Simulation summary

Mg3SmLi4 (Cmcm) was studied in r2SCAN (remark: 4f moments left out), where its magnetization M equals 0.00 μ_B/atom. Within HSEsol, CdCs2I2Cl2 (I4/mmm) is found to have a magnetization M of 0.00 μ_B/atom. AlGaCu2S4 (I-4) was studied in HSE06, where its magnetization M equals 0.00 μ_B/atom. ScWRe (Imma) was studied in r2SCAN, where its magnetization M equals 0.00 μ_B/atom. Within r2SCAN, ScFe6Ge4 (R-3m) is found to have a magnetization M of 0.00 μ_B/atom. Within r2SCAN, CoSc2Si2 (C2/m) (remark: the magnetic order is undecided) is found to have a magnetization M of 0.02 μ_B/atom. Within r2SCAN, Zn3Si2S7 (C222_1) is found to have a magnetization M of 0.00 μ_B/atom. Within r2SCAN, IrTe (P6_3/mmc) is found to have a magnetization M of 0.00 μ_B/atom. Within r2SCAN, FeNiBa2O6 (R-3m) (remark: the magnetic order is undecided) is found to have a magnetization M of 0.40 μ_B/atom. RbLaTa2O7 (P4/mmm) was studied in HSE06, where its magnetization M equals 0.00 μ_B/atom. MnHg4S5 (R3m) was studied in r2SCAN+rVV10, where its magnetization M equals 0.00 μ_B/atom. Cs2MnBr2Cl4 (I4/mmm) was studied in r2SCAN+U, where its magnetization M equals 0.00 μ_B/atom.